Computed values

WAlO$_4$ (#71), 5 GPa | r2SCAN (remark: doubtful: the cells may differ in a second way, such as a distortion that only some of them made, so their differences needn't come from the stated change) | electronic DOS in a window of about ±0.4 eV centered on the Fermi energy 0.200 states/eV per atom
Ti$_5$W$_3$CN$_3$ (#44) | MGGAC | electronic DOS in a window of about ±0.4 eV centered on the Fermi energy 0.581 states/eV per atom
Ti$_2$Nb$_2$WRu$_3$ (#107) | r²SCAN+rVV10 | electronic DOS in a window of about ±0.4 eV centered on the Fermi energy 0.529 states/eV per atom
Fe$_2$CoMn$_3$ (#10) | HSE06 | electronic DOS in a window of about ±0.4 eV centered on the Fermi energy 0.428 states/eV per atom | max. atomic spin moment m$_s$ 3.487 μB
Cu$_4$SnGeTe$_6$ (#8), under uniaxial strain of +0.5% in the [010] direction | LDA | electronic DOS in a window of about ±0.4 eV centered on the Fermi energy 0.234 states/eV per atom
WS$_3$ (tungsten trisulphide) (#113) | PBEsol | electronic DOS in a window of about ±0.4 eV centered on the Fermi energy 0.530 states/eV per atom
Ta$_3$MoN$_2$ (#164), P$\bar{3}$m1 atomic arrangement with 12% mixed pairs | PBEsol | electronic DOS in a window of about ±0.4 eV centered on the Fermi energy 0.518 states/eV per atom | total-energy difference E − E(ordered P3m1) 2.734 meV/atom
PtPdNi$_2$ (#166), non-spin-polarized | PBEsol | electronic DOS in a window of about ±0.4 eV centered on the Fermi energy 2.033 states/eV per atom | ΔE relative to the ferromagnetic (FM) start 56.41 meV per Ni atom
9R-BaRuO3 (R-3m), +1.5% uniaxial strain along [1-100] | TASK | electronic DOS in a window of about ±0.4 eV centered on the Fermi energy 0.572 states/eV per atom
C12H12Cl4AuN2 (P-1), at 2 GPa | HSE06+D3(BJ) | electronic DOS in a window of about ±0.4 eV centered on the Fermi energy 0.080 states/eV per atom
NbW$_2$MoS$_8$ (#156), +2.4% axial strain along [1$\bar{1}$00] at fixed cross-section | rVV10 | electronic DOS in a window of about ±0.4 eV centered on the Fermi energy 0.210 states/eV per atom | ΔE vs. the undeformed cell 6.536 meV/atom | uniaxial tensile stress (negative in compression) 4.540 GPa
InSb (Pmna), +1.5% uniaxial strain along [001] | r2SCAN | electronic DOS in a window of about ±0.4 eV centered on the Fermi energy 0.508 states/eV per atom | ΔE vs. the undeformed cell 1.684 meV/atom | uniaxial tensile stress (negative in compression) 1.348 GPa
Ta$_2$Sn$_2$S$_7$Se (#156) | LDA | electronic DOS in a window of about ±0.4 eV centered on the Fermi energy 0.319 states/eV per atom
NbMnNi$_2$ (#139), ferromagnetic alignment | HSE06 | electronic DOS in a window of about ±0.4 eV centered on the Fermi energy 0.432 states/eV per atom | DOS spin polarization near E$_F$ -48.63 % | max. atomic spin moment m$_s$ 3.438 μB
CoPtPdCu (#99), ferromagnetic alignment | OFR2 | electronic DOS in a window of about ±0.4 eV centered on the Fermi energy 0.817 states/eV per atom | DOS spin polarization near E$_F$ -46.28 % | max. atomic spin moment m$_s$ 1.987 μB
RhSn$_2$ (#62), +5.4% [001]/[100] shear strain | optB86b-vdW | electronic DOS in a window of about ±0.4 eV centered on the Fermi energy 0.481 states/eV per atom
HfZrTi$_2$C$_2$N$_2$ (#12) | HSE06 | electronic DOS in a window of about ±0.4 eV centered on the Fermi energy 0.259 states/eV per atom
NbMo$_2$SiC$_4$ (#156), P3m1 atomic arrangement with 20% mixed pairs | PBEsol | electronic DOS in a window of about ±0.4 eV centered on the Fermi energy 0.474 states/eV per atom
Zr$_4$VCrN$_6$ (#12) | HSE06 | electronic DOS in a window of about ±0.4 eV centered on the Fermi energy 0.191 states/eV per atom | DOS spin polarization near E$_F$ -24.48 % | max. atomic spin moment m$_s$ 2.074 μB
Pd9NiAg2 (P4/mmm), -1% biaxial strain in the (001) plane | TM | electronic DOS in a window of about ±0.4 eV centered on the Fermi energy 1.139 states/eV per atom | DOS spin polarization near E$_F$ -22.32 %
LaMnAl6 (P4/mmm), spins ferromagnetic | r2SCAN | electronic DOS in a window of about ±0.4 eV centered on the Fermi energy 0.360 states/eV per atom | DOS spin polarization near E$_F$ -34.95 % | max. atomic spin moment m$_s$ 3.056 μB
Si$_3$NbHf$_2$N$_6$ (#156) | PBEsol | electronic DOS in a window of about ±0.4 eV centered on the Fermi energy 0.225 states/eV per atom
Sr$_3$Ag$_2$Zn$_2$P$_4$ (#164), under biaxial strain of +1.2% in the (10$\bar{1}$0) plane | TM | electronic DOS in a window of about ±0.4 eV centered on the Fermi energy 0.096 states/eV per atom
Sr$_4$WSnO$_8$ (#123), under uniaxial strain of +4.5% in the [100] direction | r2SCAN | electronic DOS in a window of about ±0.4 eV centered on the Fermi energy 0.230 states/eV per atom | ΔE vs. the undeformed cell 18.61 meV/atom | uniaxial tensile stress (negative in compression) 8.372 GPa
IrGa$_2$O$_6$ (#58) | MS0 | electronic DOS in a window of about ±0.4 eV centered on the Fermi energy 0.461 states/eV per atom
TiReS$_4$ (#164), 4 GPa | rev-vdW-DF2 | electronic DOS in a window of about ±0.4 eV centered on the Fermi energy 0.634 states/eV per atom | DOS spin polarization near E$_F$ 7.97 % | max. atomic spin moment m$_s$ 0.380 μB
V$_2$Nb$_2$O$_7$ (#12), at the lattice parameters of V$_2$Ti$_2$O$_7$ | r2SCAN | electronic DOS in a window of about ±0.4 eV centered on the Fermi energy 0.363 states/eV per atom | DOS spin polarization near E$_F$ 60.37 % | max. atomic spin moment m$_s$ 2.147 μB
Pb3MnBi2O9 (P-3m1), on the lattice of Ba3MnBi2O9 | HSEsol | electronic DOS in a window of about ±0.4 eV centered on the Fermi energy 0.072 states/eV per atom | DOS spin polarization near E$_F$ 9.91 % | max. atomic spin moment m$_s$ 3.076 μB
MnNi2 (C2/m), +1.5% uniaxial strain along [010] | r2SCAN | electronic DOS in a window of about ±0.4 eV centered on the Fermi energy 1.003 states/eV per atom | max. atomic spin moment m$_s$ 3.645 μB
Al$_2$B$_4$N$_5$P (#156) | LDA | electronic DOS in a window of about ±0.4 eV centered on the Fermi energy 0.156 states/eV per atom
Al7InAs8 (P-3m1), on the lattice of Al7InP8 | r2SCAN | electronic DOS in a window of about ±0.4 eV centered on the Fermi energy 0.171 states/eV per atom
InAl$_2$NAs$_2$ (#156) | OFR2 | electronic DOS in a window of about ±0.4 eV centered on the Fermi energy 0.114 states/eV per atom